Computed values

TPSS run on LiIO3 (P3), point defect V_I×, cell size N_atoms = 30 finished: total spin magnetic moment of the cell = 0.995 μB, largest local spin magnetic moment μ_spin = 0.081 μB
GGA-PBEsol run on ordered Ba1.5Ca1.5Hg2 (Amm2) finished: mass per unit volume = 6.304 g/cm^3, mean NN distance = 3.296 angstrom, unit cell dimension a = 4.386 angstrom, lattice constant b = 12.49 angstrom, c-axis length = 12.83 angstrom, mean bond length at the Ba site for 6-fold coordination = 3.492 angstrom
HSE06@PBE run on AlBN2 (Cm), (010) surface, 8.2 Å film finished: theoretical band gap Eg = 3.22 eV
PET-OMAD-S+D3(BJ) (machine-learned potential) run on rock-salt LiCl (Fm-3m), (001) surface, 10.2 Å film finished: E_surf = 0.40 J m⁻²
PET-OMAD-S (machine-learned potential) run on titanium vanadium silicide (Ti3VSi8) (C222), point defect Ta_Ti (site 2 of 2), substituted fraction x = 1/6 finished: ΔE_sub = 0.26 eV
r²SCAN+D3(BJ) run on ZnSn3O4 (I4mm), sheet, 3 layers (remark: doubtful) finished: electron affinity χ = 3.90 eV
r²SCAN run on ordered Hf0.5Ti0.5S2 (Cmmm), substitutional vanadium on the Hf site, substituted fraction x = 1/4 (remark: doubtful) finished: total spin magnetic moment of the cell = 0.198 μB, largest local spin magnetic moment μ_spin = 0.161 μB
r²SCAN run on NaLiNb2O6 (R3), N substituting for O (3-fold site), 1 in 24 finished: total spin magnetic moment of the cell = 1 μB, largest local spin magnetic moment μ_spin = 0.612 μB